| Compound | Case | Functional | Zero-point energy [eV] |
|---|---|---|---|
| gaseous SnMe3(NEt2)⁺ | doublet, cation of: (diethylamido)trimethyltin | ωB97X-D3(BJ) | 6.771 |